DFT results

According to PBEsol, a Fe-on-Nb substitution in cubic pyrochlore calcium pyroniobate (1 out of 8) has a net magnetic moment of the simulation cell (spin only) of 3 μB and a highest spin moment of any atom of 2.094 μB. According to r²SCAN+rVV10, Hf3RhCoCuAl3 (space group No. 174) has an electronic density of states near the Fermi level (within about 0.4 eV) of 0.376 states/eV per atom. At the LDA level, the (001) surface of MgRhZn (space group I4/mmm) (6.8 Å film) (remark: doubtful) shows an electronic density of states near the Fermi level (within about 0.2 eV) of 0.327 states/eV per atom. According to PBEsol, a Pb-on-Ru substitution in B2 VRu (space group No. 221) (1 out of 16) has an electronic density of states near the Fermi level (within about 0.4 eV) of 1.556 states/eV per atom.